DFT results

Li5IrSn2 (space group P-4m2) | r2SCAN | bulk modulus B 50 GPa
CuV<sub>2</sub>O<sub>6</sub> (space group No. 2) | r2SCAN+U | bulk modulus B 39 GPa
Fe<sub>7</sub>Be<sub>6</sub>Al (space group No. 123) | r2SCAN | bulk modulus B 153 GPa
Ta4BeB7 (space group P63/mmc) | r2SCAN | bulk modulus B 302 GPa
WIrAl (space group No. 216) | r2SCAN | bulk modulus B 227 GPa
Sn<sub>2</sub>SeS (space group No. 11) | r2SCAN+rVV10 | bulk modulus B 32 GPa
HfZr2Al12C12 (space group P-31m) | r2SCAN | bulk modulus B 186 GPa
RbSbTeO6 (space group P-31c) | r2SCAN | bulk modulus B 57 GPa
BaHgS<sub>2</sub> (space group No. 140) | r2SCAN+rVV10 | bulk modulus B 38 GPa
Ba<sub>3</sub>SrO<sub>4</sub> (space group No. 221) | r2SCAN | bulk modulus B 79 GPa
CsBa<sub>2</sub>AgHg<sub>2</sub>Te<sub>2</sub>Se<sub>2</sub>F<sub>2</sub> (space group No. 8) | r2SCAN | bulk modulus B 28 GPa
AgIn(CO<sub>3</sub>)<sub>2</sub> (space group No. 176) | r2SCAN+rVV10 | bulk modulus B 89 GPa
ThP2O7 (space group P21) | r2SCAN | bulk modulus B 42 GPa
Ni17V12O48 (space group C2/m) | r2SCAN+U | bulk modulus B 134 GPa
Ni<sub>6</sub>Al<sub>2</sub>C (space group No. 225) | r2SCAN | bulk modulus B 209 GPa
Zn<sub>2</sub>TeS (space group No. 8) | r2SCAN | bulk modulus B 61 GPa
Ni<sub>3</sub>Ga<sub>2</sub>GeSi<sub>3</sub> (space group No. 64) | r2SCAN | bulk modulus B 145 GPa
Zr<sub>2</sub>InSn<sub>3</sub> (space group No. 5) | r2SCAN | bulk modulus B 93 GPa
TiVMoN<sub>3</sub> (space group No. 146) | r2SCAN | bulk modulus B 343 GPa
PbSi<sub>23</sub> (space group No. 156) | r2SCAN | bulk modulus B 92 GPa
MgNi (space group No. 63) | r2SCAN | bulk modulus B 88 GPa
NaTaPd<sub>6</sub> (space group No. 123) | r2SCAN | bulk modulus B 145 GPa
Li<sub>2</sub>V<sub>2</sub>Mo<sub>3</sub>S<sub>10</sub> (space group No. 63) | r2SCAN | bulk modulus B 58 GPa
Cu11Cd6Sn5RuSiTe18Se6 (space group P1) | r2SCAN+rVV10 | bulk modulus B 54 GPa
LuZn<sub>8</sub>Co<sub>15</sub>S<sub>32</sub> (space group No. 160) | r2SCAN | bulk modulus B 109 GPa
LiNi<sub>2</sub>ScO<sub>4</sub> (space group No. 65) | r2SCAN+U+rVV10 | bulk modulus B 165 GPa
Lu2SCl4 (space group Pnna) | r2SCAN | bulk modulus B 11 GPa
W<sub>4</sub>Mo (space group No. 87) | r2SCAN | bulk modulus B 311 GPa
BaSi4O9 (space group P-6c2) | r2SCAN | bulk modulus B 147 GPa
AlB2-type YB<sub>2</sub> | r2SCAN+rVV10 | bulk modulus B 170 GPa
Tl<sub>2</sub>Ga<sub>4</sub>O<sub>9</sub> (space group No. 158) | r2SCAN | bulk modulus B 184 GPa
Sc<sub>7</sub>B<sub>2</sub>N<sub>5</sub>H<sub>2</sub> (space group No. 156) | r2SCAN | bulk modulus B 185 GPa